First-principles data

Compound  Space group  Theory  G [GPa]  Tensile modulus [GPa]  observed
K2Na2VMo3O12  P4mm  r²SCAN  112  280  -
Bi2Sn3Te3  Pm-3m  r2SCAN+rVV10  27  70  -
MnMgCaN2  P3m1, #156  r²SCAN  75  184  -
high-temperature clinoenstatite (MgSiO3)  -  r²SCAN  68  172  MgSiO3 (perovskite, Pnma): shear modulus = 184 GPa (isotropic aggregate value); MgSiO3 (phase not stated): Young's modulus = 90 GPa (ceramic)
YRuB2O6  R-3, #148  r²SCAN  61  163  -
NaAgFe2S4  P21  r²SCAN  11  29  -
Cr2ScLiSi2  P4mm, #99  r²SCAN  36  94  -
Ti3Fe8O16  I-42d, #122  r2SCAN+U  56  147  -
Sn3Te2S10  C2/m  r2SCAN+rVV10  18  47  -
SrPbSn  P2/m  r2SCAN+rVV10  20  51  -
MoMg3N4  P-1, #2  r²SCAN  104  253  -
ordered Mg0.125Hg0.875Te  P-4m2, #115  r2SCAN+rVV10  13  36  -